Simulation summary

In0.5625Al0.125Ga0.3125As/AlAs0.5625Sb0.4375 on InP(001) by HSE06 + spin-orbit coupling → electron barrier from the first layer into the second 0.739 eV, hole barrier from the first layer into the second 0.0429 eV, theoretical first layer's gap 0.771 eV, theoretical second layer's gap 1.55 eV
In0.6875Ga0.3125As/Al0.625Ga0.375As0.75Sb0.25 on In0.25Ga0.75As(001) by HSE06 + spin-orbit coupling → electron barrier from the first layer into the second 0.992 eV, hole barrier from the first layer into the second 0.129 eV, theoretical first layer's gap 0.505 eV, theoretical second layer's gap 1.62 eV
La0.5Bi0.5AlO3–sodium antimonate heterointerface, strained to LaAlO3 (001) by a dielectric-dependent hybrid + spin-orbit coupling (remark: this method failed a lab check: barrier for electrons) → electron barrier from the first layer into the second -1.34 eV
ZnCdSe (31.25% Zn)–ZnMgSe (50% Zn) heterointerface, strained to Zn0.5Mg0.5Se (001) by HSE06 + spin-orbit coupling → electron barrier from the first layer into the second 0.833 eV, hole barrier from the first layer into the second 0.503 eV, theoretical first layer's gap 1.53 eV, theoretical second layer's gap 2.86 eV